DFT results

Compound & Symmetry & Case & Method & E_vac − EF [eV] \\
\hline
Hf2TcIr & Fm-3m & (211) surface & r2SCAN & 3.60 \\